Calculated properties

compound, space group, system, method, remark, result
MgAl₂O₄ spinel, -, Sn on the Mg site, DD-RSH-CAM, -, emission FWHM at room temperature for hole capture in charge state +1 0.87 eV
Al₄Sb₃As, P4̄3m, "Ru on the Al site, alloy with an ordered atomic arrangement", DD-RSH-CAM, -, emission FWHM at room temperature for hole capture in charge state -1 0.22 eV
CaF₂, Fm3̄m, K on the Ca site, DD-RSH-CAM, this method missed its lab check on levels, luminescence band width at room temperature for capture of an electron by the defect with charge 0 1.20 eV
Si₂CN₄, Aea2, Li on the Si site, DD-RSH-CAM, -, luminescence band width at room temperature for capture of an electron by the defect with charge -2 0.73 eV
tetragonal GeO₂, -, interstitial Au atom, DD-RSH-CAM, a lower state may be missing; this method missed its lab check on levels, luminescence band width at room temperature for capture of an electron by the defect with charge +3 0.89 eV
zinc-blende BAs, -, Ba on the B site, hybrid DFT (HSE06), not checked against measurements, emission FWHM at room temperature for hole capture in charge state -1 0.25 eV
MgZn₃Se₄, P4̄3m, "Na on the Zn site, alloy with an ordered atomic arrangement", hybrid DFT (HSE06), a lower state may be missing; a charge may not be stable; not checked against measurements, luminescence band width at room temperature for capture of an electron by the defect with charge 0 0.33 eV
HfZrO₄, P1̄, "Rh on the Zr site, alloy with an ordered atomic arrangement", hybrid DFT (HSE06), -, luminescence band width at room temperature for capture of an electron by the defect with charge 0 0.62 eV